First-principles data

Compound & Case & Method & Remark & 0 K thermochemical limit for the reaction [eV] \\
\hline
gas-phase dissociative ionization e⁻ + GeMe2Cl → GeMe2⁺ + Cl + 2 e⁻ & - & ωB97M-V//ωB97X-D3(BJ) & not checked against measurements & 10.94 \\
gas-phase dissociative electron attachment e⁻ + AlHEt2 → AlEt2⁻ + H & - & ωB97M-V//ωB97X-D3(BJ) & not checked against measurements & 2.64 \\
gas-phase dissociative electron attachment e⁻ + Co(CO)(NO)(SMe2) → Co(CO)(SMe2) + NO⁻ & - & B2GP-PLYP-D3(BJ)//ωB97X-D3(BJ) & not checked against measurements; spin-contaminated; an electronic state is unsure & 2.19 \\
the gas-phase dissociative ionization e⁻ + Mo(tBu)Cl5 → MoCl5⁺ + tBu + 2 e⁻ & - & B2GP-PLYP-D3(BJ)//ωB97X-D3(BJ) & not checked against measurements; the neutral has a lower form & 9.38 \\
the gas-phase dissociative ionization e⁻ + Ir(C5Me5)(C2H4)2 → Ir(C5Me5)(C2H4) + C2H4⁺ + 2 e⁻ & - & PBE0-D3(BJ)//ωB97X-D3(BJ) & not checked against measurements & 12.36 \\
gas-phase dissociative electron attachment e⁻ + 1,3-C4F6 → CF2CFCCF2⁻ + F & parent molecule: hexafluoro-1,3-butadiene & CCSD(T)//ωB97X-D3(BJ) & not checked against measurements & 2.25 \\
gas-phase dissociative electron attachment e⁻ + AsCl2(OEt) → AsCl(OEt)⁻ + Cl & - & B2GP-PLYP-D3(BJ)//ωB97X-D3(BJ) & not checked against measurements & 2.07 \\
reaction ZnH(NH$_2$)(g) + e⁻ → Zn(NH$_2$)(g) + H⁻(g) & - & CCSD(T)//ωB97X-D3(BJ) & not checked against measurements & 2.80 \\
gas-phase dissociative electron attachment e⁻ + SnF4(PMe3) → SnF3(PMe3) + F⁻ & - & PBE0-D3(BJ)//ωB97X-D3(BJ) & not checked against measurements & 1.51 \\
gas-phase dissociative electron attachment e⁻ + TiH(NHMe)3 → Ti(NHMe)3⁻ + H & - & ωB97M-V//ωB97X-D3(BJ) & not checked against measurements; a ground state's spin is unsure & 2.81 \\
O⁻ + Ta(NH$_2$)$_3$⁺ ion-pair channel of gas-phase TaO(NH$_2$)$_3$ under electron impact & - & CCSD(T)//ωB97X-D3(BJ) & not checked against measurements & 12.68 \\
the gas-phase ion-pair formation e⁻ + Sn(CH2SiMe3)Cl3 → SnCl3⁻ + CH2SiMe3⁺ (rearranged) + e⁻ & - & r²SCAN-D4//ωB97X-D3(BJ) & not checked against measurements & 5.29 \\
the gas-phase dissociative electron attachment e⁻ + CF2Br → CFBr⁻ + F & - & ωB97M-V//ωB97X-D3(BJ) & not checked against measurements & 2.73 \\
gas-phase dissociative electron attachment e⁻ + Si(NH2)(NMe2) → Si(NH2)⁻ + NMe2 & - & B2GP-PLYP-D3(BJ)//ωB97X-D3(BJ) & not checked against measurements; a ground state's spin is unsure & 3.79 \\
gas-phase dissociative electron attachment e⁻ + SbMe2(SMe) → SbMe(SMe) + CH3⁻ & - & CCSD(T)//ωB97X-D3(BJ) & not checked against measurements & 2.35 \\
the gas-phase ion-pair formation e⁻ + 4-NCC6H4NH2 → C7H4N⁺ (SMILES N#Cc1cc[c]cc1) + NH2⁻ + e⁻ & parent molecule: 4-aminobenzonitrile & ωB97M-V//ωB97X-D3(BJ) & not checked against measurements & 12.64 \\